Relaxed structures from a DFT study of interstitial H in amorphous In-Zn oxide (In:Zn = 1:3)

They can include metastable forms and reference structures, such as a clean host or a free molecule. Learned potentials proposed many of the starting structures, and made any amorphous part.

A periodic cell (HIn18O81Zn54, charge +1), relaxed in r2SCAN:
154
Lattice="12.3941 0 0 0 12.3941 0 0 0 12.3941" pbc="T T T"
Zn 8.02 9.964 0.044
Zn 9.162 0.699 0.305
Zn 10.489 7.425 0.389
O 9.987 9.276 0.4
Zn 1.346 8.341 0.492
Zn 8.985 4.811 0.638
O 8.879 2.826 0.672
O 0.821 4.644 0.929
Zn 1.538 11.882 0.942
O 8.054 11.677 0.964
O 0.542 1.262 1.146
O 5.931 1.918 1.201
O 7.048 5.045 1.219
O 4.782 11.245 1.206
O 7.058 9.001 1.429
O 12.288 10.987 1.414
Zn 6.298 12.345 1.438
O 3.758 4.594 1.532
In 6.558 7.058 1.524
O 12.166 7.68 1.51
Zn 4.188 2.635 1.576
O 10.137 5.89 1.666
Zn 3.117 6.712 1.925
Zn 7.218 3.178 2.043
O 2.501 8.774 2.03
In 1.204 2.942 2.103
O 10.076 0.822 2.235
In 11.243 9.465 2.249
Zn 10.202 2.713 2.269
Zn 3.708 10.238 2.382
Zn 11.831 0.157 2.526
In 12.223 5.769 2.475
H 3.098 0.27 2.584
O 4.902 6.834 2.812
O 2.494 11.928 2.776
O 2.906 2.222 2.97
O 11.831 3.525 3.006
Zn 7.973 9.189 3.049
Zn 8.787 12.01 2.982
Zn 4.864 4.883 3.132
O 6.938 0.159 3.321
O 1.719 6.263 3.35
O 8.812 3.577 3.353
O 7.88 7.175 3.368
O 9.64 10.198 3.379
In 9.18 5.607 3.638
O 5.967 3.345 3.675
Zn 1.655 8.295 3.727
O 12.245 8.952 4.128
O 4.584 9.9 4.102
Zn 5.99 11.147 4.242
O 12.35 0.099 4.402
O 11.143 5.762 4.364
Zn 4.811 7.936 4.401
Zn 6.356 1.615 4.455
Zn 1.965 0.257 4.635
Zn 3.345 3.035 4.669
O 7.37 9.834 4.843
Zn 11.938 3.946 4.952
O 4.187 4.751 5.012
Zn 0.165 10.584 5.114
Zn 8.922 3.014 5.186
O 2.952 7.992 5.203
Zn 7.705 7.314 5.341
Zn 11.425 7.505 5.275
O 1.471 3.84 5.351
In 2.325 5.858 5.397
O 9.19 12.343 5.375
In 9.392 10.143 5.549
Zn 6.152 4.263 5.581
O 8.011 5.292 5.615
O 5.854 0.145 5.716
O 1.984 10.972 5.704
O 3.133 1.436 5.814
O 9.584 7.976 5.798
Zn 3.509 9.826 5.802
O 10.676 2.792 5.907
O 7.298 2.528 5.998
O 5.919 7.629 6.03
In 11.068 0.613 6.165
O 0.546 6.874 6.311
Zn 7.631 12.294 6.444
O 11.182 10.741 6.523
Zn 6.434 9.473 6.613
O 0.598 0.792 7.095
In 1.692 2.536 7.06
In 4.472 0.364 7.235
O 4.859 10.454 7.173
O 3.101 6.163 7.38
O 8.189 9.71 7.434
Zn 5.004 6.606 7.462
Zn 1.832 7.822 7.525
O 5.998 4.859 7.595
Zn 1.678 11.396 7.565
In 8.127 5.167 7.737
Zn 11.869 6.273 7.835
Zn 9.289 8.106 7.795
Zn 7.441 2.014 7.871
Zn 10.602 3.269 7.88
O 0.288 3.857 8.021
O 10.272 5.276 8.177
O 10.583 1.251 8.332
O 2.391 9.467 8.256
O 5.588 1.758 8.426
Zn 11.255 10.063 8.387
O 7.719 12.358 8.36
O 3.009 3.134 8.613
O 8.607 3.304 8.628
O 11.05 8.124 8.57
O 3.035 12.366 8.667
Zn 4.317 9.503 8.753
O 8.178 6.942 8.928
Zn 12.286 0.552 8.972
In 2.144 5.105 8.954
O 5.196 7.767 9.049
O 0.37 11.094 9.045
In 4.989 3.712 9.063
O 0.994 6.837 9.069
Zn 8.171 10.484 9.209
Zn 9.691 0.237 9.781
Zn 6.555 0.461 9.839
Zn 0.083 3.179 9.8
O 10.024 10.678 9.769
Zn 9.711 6.103 9.945
Zn 6.918 7.928 10.09
Zn 12.174 7.787 10.206
In 1.837 10.236 10.246
O 3.921 5.283 10.267
O 0.843 1.487 10.351
In 2.915 1.111 10.465
O 6.306 3.468 10.699
O 1.194 4.496 10.718
O 3.812 9.489 10.722
O 7.251 9.714 10.673
O 8.194 1.073 10.811
In 8.796 3.045 10.78
O 5.006 0.342 10.905
In 4.161 7.356 10.903
O 11.003 3.184 11.124
O 8.562 5.096 11.154
O 11.104 6.478 11.224
O 0.397 9.205 11.38
O 10.705 0.103 11.588
Zn 6.573 5.114 11.616
Zn 10.999 10.546 11.618
O 2.408 11.736 11.641
Zn 5.493 2.071 11.741
O 6.066 6.969 11.742
Zn 11.971 4.832 11.793
Zn 4.396 11.046 11.79
Zn 11.955 1.493 11.899
O 3.474 2.568 11.943
In 2.768 4.644 12.062
O 2.709 6.878 12.354

A periodic cell (HIn18O81Zn54, charge +1), relaxed in HSE06:
154
Lattice="12.3941 0 0 0 12.3941 0 0 0 12.3941" pbc="T T T"
Zn 8.009 9.955 0.052
Zn 9.153 0.702 0.301
Zn 10.512 7.428 0.388
O 10.004 9.279 0.404
Zn 1.352 8.336 0.5
Zn 8.984 4.808 0.632
O 8.891 2.83 0.669
O 0.829 4.647 0.931
O 8.039 11.68 0.951
Zn 1.541 11.883 0.963
O 0.534 1.259 1.141
O 5.921 1.929 1.2
O 7.059 5.055 1.209
O 4.803 11.21 1.2
O 7.095 8.96 1.436
Zn 6.284 12.355 1.446
O 3.795 4.614 1.496
In 6.547 7.046 1.52
O 12.168 7.681 1.524
O 12.309 10.984 1.462
Zn 4.178 2.654 1.561
O 10.152 5.882 1.65
Zn 3.126 6.72 1.922
Zn 7.207 3.193 2.044
O 2.507 8.781 2.033
In 1.181 2.938 2.077
O 10.07 0.814 2.237
In 11.248 9.468 2.247
Zn 10.185 2.702 2.284
Zn 3.709 10.257 2.4
Zn 11.824 0.159 2.539
In 12.235 5.769 2.469
H 3.063 0.339 2.623
O 4.91 6.836 2.81
O 2.505 11.961 2.796
O 2.884 2.258 2.942
Zn 8.775 11.981 2.943
O 11.833 3.525 2.993
Zn 4.85 4.884 3.138
Zn 7.989 9.148 3.068
O 6.937 0.153 3.323
O 1.721 6.256 3.349
O 8.81 3.596 3.353
O 7.881 7.14 3.376
O 9.644 10.182 3.378
In 9.201 5.609 3.606
O 5.966 3.349 3.685
Zn 1.653 8.289 3.722
O 12.246 8.957 4.119
O 4.586 9.902 4.111
O 11.145 5.766 4.337
Zn 5.998 11.147 4.265
O 12.337 0.103 4.419
Zn 4.808 7.936 4.404
Zn 6.376 1.61 4.459
Zn 1.944 0.244 4.671
Zn 3.302 3.04 4.663
O 7.374 9.831 4.842
Zn 11.934 3.937 4.937
O 4.169 4.749 5.005
Zn 0.151 10.585 5.119
Zn 8.908 3.087 5.21
O 2.95 7.989 5.202
Zn 7.718 7.276 5.345
Zn 11.425 7.509 5.255
O 1.462 3.849 5.367
In 2.32 5.861 5.398
O 9.196 12.32 5.412
In 9.386 10.142 5.55
Zn 6.145 4.248 5.589
O 8.037 5.261 5.634
O 5.852 0.148 5.731
O 1.971 10.959 5.722
O 3.123 1.442 5.817
O 9.583 7.979 5.795
Zn 3.509 9.832 5.797
O 10.669 2.79 5.899
O 7.3 2.517 6.007
O 5.932 7.612 6.023
In 11.059 0.613 6.174
O 0.539 6.872 6.3
O 11.173 10.734 6.521
Zn 7.63 12.293 6.461
Zn 6.431 9.456 6.606
O 0.598 0.799 7.086
In 1.682 2.541 7.061
In 4.472 0.387 7.231
O 4.858 10.447 7.174
O 3.097 6.175 7.371
O 8.186 9.707 7.429
Zn 5.005 6.603 7.463
Zn 1.83 7.818 7.518
O 6.002 4.854 7.599
Zn 1.693 11.395 7.584
In 8.125 5.16 7.75
Zn 11.863 6.287 7.83
Zn 9.29 8.102 7.791
Zn 7.436 2.032 7.886
Zn 10.621 3.275 7.871
O 0.277 3.833 8.035
O 10.267 5.284 8.169
O 10.598 1.25 8.335
O 2.381 9.461 8.274
O 5.579 1.766 8.428
Zn 11.26 10.073 8.383
O 7.712 12.368 8.375
O 3.013 3.194 8.553
O 8.616 3.312 8.636
O 11.047 8.133 8.572
O 3.046 0.005 8.661
Zn 4.305 9.495 8.75
In 2.15 5.121 8.947
O 8.175 6.934 8.92
Zn 12.303 0.549 8.961
In 4.975 3.718 9.053
O 0.988 6.827 9.055
O 5.189 7.763 9.053
O 0.381 11.092 9.058
Zn 8.169 10.483 9.2
Zn 9.677 0.247 9.768
Zn 6.55 0.489 9.848
Zn 0.138 3.17 9.821
O 10.02 10.691 9.754
Zn 9.712 6.097 9.936
Zn 6.911 7.923 10.086
Zn 12.173 7.777 10.198
O 3.91 5.297 10.259
In 1.83 10.216 10.256
O 0.866 1.469 10.352
In 2.92 1.066 10.498
O 6.265 3.479 10.684
O 1.215 4.515 10.718
O 3.801 9.475 10.724
O 7.264 9.702 10.668
O 8.196 1.106 10.806
In 8.843 3.048 10.779
O 5.002 0.342 10.917
In 4.166 7.354 10.905
O 11.026 3.185 11.121
O 8.566 5.078 11.144
O 11.1 6.477 11.219
O 0.407 9.187 11.377
O 10.692 0.101 11.583
Zn 6.581 5.107 11.61
Zn 10.961 10.543 11.589
Zn 5.478 2.086 11.741
O 6.057 6.962 11.742
O 2.404 11.709 11.651
Zn 11.986 4.839 11.783
Zn 4.4 11.027 11.791
Zn 11.957 1.473 11.884
O 3.456 2.567 11.93
In 2.782 4.654 12.053
O 2.721 6.881 12.351

A periodic cell (In18O81Zn54), relaxed in r2SCAN:
153
Lattice="12.3941 0 0 0 12.3941 0 0 0 12.3941" pbc="T T T"
Zn 8.052 9.95 0.028
Zn 9.158 0.721 0.299
Zn 10.484 7.436 0.388
O 9.991 9.28 0.388
Zn 1.375 8.31 0.478
O 8.86 2.832 0.68
Zn 8.954 4.813 0.651
O 0.784 4.669 0.921
O 8.076 11.67 0.947
Zn 1.606 11.903 1.011
O 0.58 1.329 1.153
O 5.889 1.868 1.232
O 6.997 5.014 1.212
O 12.163 11.047 1.192
O 4.846 11.128 1.207
O 7.111 8.966 1.411
Zn 6.3 12.293 1.437
In 6.555 7.043 1.523
O 12.163 7.691 1.504
Zn 4.091 2.385 1.666
O 3.548 4.363 1.66
O 10.108 5.899 1.669
Zn 3.089 6.712 1.95
Zn 7.193 3.146 2.043
O 2.539 8.702 1.997
In 1.261 3.007 2.136
O 10.103 0.83 2.218
In 11.293 9.513 2.218
Zn 10.221 2.719 2.27
Zn 3.626 10.319 2.429
Zn 11.892 0.18 2.49
In 12.201 5.781 2.47
O 4.891 6.756 2.788
O 2.237 11.612 2.776
Zn 8.816 12.003 2.942
O 11.841 3.549 3.009
Zn 8.018 9.168 3.031
O 2.817 2.073 3.116
Zn 4.82 4.804 3.092
O 6.969 0.139 3.315
O 8.81 3.565 3.352
O 1.693 6.264 3.362
O 7.872 7.157 3.362
O 9.667 10.201 3.357
O 5.955 3.304 3.684
In 9.176 5.595 3.662
Zn 1.67 8.329 3.702
O 12.276 9.011 4.11
O 4.624 9.865 4.091
Zn 6.024 11.114 4.22
O 12.355 0.161 4.378
Zn 2.144 0.289 4.359
O 11.14 5.785 4.369
Zn 4.808 7.905 4.369
Zn 6.372 1.578 4.472
Zn 3.373 3.038 4.709
O 7.416 9.806 4.834
Zn 11.948 3.959 4.952
O 4.198 4.763 5.007
Zn 0.275 10.684 5.041
Zn 8.94 2.942 5.165
Zn 11.456 7.547 5.248
O 2.957 7.997 5.183
Zn 7.709 7.344 5.33
O 1.477 3.856 5.362
In 2.324 5.869 5.394
O 9.205 12.346 5.395
In 9.45 10.151 5.525
Zn 6.163 4.265 5.56
O 7.997 5.318 5.608
O 5.892 0.102 5.723
O 2.069 11.078 5.694
O 3.183 1.451 5.847
O 9.604 7.985 5.783
Zn 3.518 9.845 5.768
O 10.687 2.799 5.9
O 7.307 2.534 5.995
O 5.916 7.628 6.017
In 11.108 0.613 6.139
O 0.546 6.888 6.307
O 11.246 10.738 6.489
Zn 7.656 12.227 6.476
Zn 6.448 9.472 6.596
In 1.705 2.523 7.047
O 0.592 0.806 7.136
In 4.474 0.344 7.22
O 4.876 10.436 7.174
O 3.101 6.168 7.381
Zn 5.007 6.598 7.445
O 8.208 9.733 7.421
Zn 1.825 7.822 7.531
Zn 1.678 11.432 7.542
O 6 4.851 7.589
In 8.128 5.162 7.721
Zn 11.869 6.266 7.822
Zn 9.3 8.113 7.776
Zn 7.455 1.994 7.86
Zn 10.608 3.262 7.876
O 0.295 3.857 8.017
O 10.272 5.272 8.171
O 2.393 9.464 8.245
O 10.571 1.259 8.323
O 5.6 1.736 8.418
Zn 11.265 10.086 8.376
O 7.737 12.354 8.385
O 3.016 3.138 8.601
O 8.597 3.305 8.626
O 11.058 8.137 8.55
Zn 4.315 9.485 8.743
O 3.056 12.342 8.681
O 8.184 6.944 8.907
Zn 12.262 0.55 8.994
In 2.151 5.095 8.957
O 5.196 7.743 9.045
O 0.387 11.101 9.038
In 4.996 3.688 9.051
O 0.985 6.817 9.064
Zn 8.216 10.467 9.219
Zn 9.672 0.25 9.771
Zn 6.543 0.458 9.845
Zn 0.088 3.175 9.794
O 10.058 10.697 9.787
Zn 9.701 6.098 9.939
Zn 6.916 7.917 10.078
Zn 12.162 7.795 10.189
In 1.848 10.234 10.235
O 3.932 5.25 10.279
O 0.847 1.488 10.354
In 2.912 1.072 10.477
O 6.29 3.447 10.707
O 1.208 4.479 10.723
O 3.816 9.462 10.716
O 7.271 9.694 10.662
O 8.171 1.088 10.816
In 8.805 3.046 10.777
O 5.008 0.323 10.925
In 4.161 7.331 10.9
O 10.998 3.211 11.109
O 8.549 5.096 11.156
O 11.089 6.488 11.214
O 0.458 9.154 11.368
O 10.69 0.194 11.55
Zn 6.56 5.1 11.599
O 6.07 6.957 11.735
Zn 11.051 10.647 11.726
O 2.404 11.717 11.651
Zn 5.476 2.064 11.769
Zn 11.973 4.849 11.776
Zn 4.386 11.017 11.81
Zn 11.983 1.525 11.923
O 3.464 2.512 11.969
In 2.776 4.587 12.083
O 2.752 6.796 12.37
